DFT results

According to PET-MAD-S 1.6+D3(BJ) (machine-learned potential), In3SeF7 (space group P3m1) (remark: without LO-TO splitting) has a highest Γ-point phonon frequency of 464 cm⁻¹.
At the DFT-PBEsol level, InAlS2 (space group C2/m) (remark: without LO-TO splitting) shows a highest Γ-point phonon frequency of 520 cm⁻¹.
At the DFT-PBEsol level, LaPdMnGe2 (space group I-4m2) (remark: without LO-TO splitting) shows a highest Γ-point phonon frequency of 233 cm⁻¹.
At the DFT-PBEsol level, Fe2CoB2 (space group P4/mbm) (remark: without LO-TO splitting) shows a highest Γ-point phonon frequency of 712 cm⁻¹.
At the DFT-r2SCAN level, NbNi8 (space group I4/mmm) (remark: doubtful; without LO-TO splitting) shows a highest Γ-point phonon frequency of 280 cm⁻¹.
At the DFT-PBEsol level, YGa3Al2 (space group P-3m1) (remark: without LO-TO splitting) shows a highest Γ-point phonon frequency of 269 cm⁻¹.
At the DFT-PBEsol level, FrICl2 (space group R-3m) (remark: without LO-TO splitting) shows a highest Γ-point phonon frequency of 263 cm⁻¹.
According to DFT-PBEsol, Al3B2As5 (space group Imm2) (remark: without LO-TO splitting) has a highest Γ-point phonon frequency of 602 cm⁻¹.
According to MACE-MPA-0 (machine-learned potential), Hf6CN5 (space group C2/m) (remark: without LO-TO splitting) has a highest Γ-point phonon frequency of 539 cm⁻¹.
According to DFT-PBEsol, IrCo2AgAl4 (space group R-3m) (remark: without LO-TO splitting) has a highest Γ-point phonon frequency of 339 cm⁻¹.
At the EAM (force field) level, Ti3Mo2 (space group R-3m) (remark: without LO-TO splitting) shows a highest Γ-point phonon frequency of 299 cm⁻¹.
At the DFT-PBEsol level, In2Ga2BAs5 (space group R3m) (remark: without LO-TO splitting) shows a highest Γ-point phonon frequency of 605 cm⁻¹.